formula  functional  shortest molybdenum-molybdenum distance [Å]
[1-10] asymmetric tilt boundary Σ3(77-8)/(-1-14) in BCC Mo  DFT-r2SCAN  2.49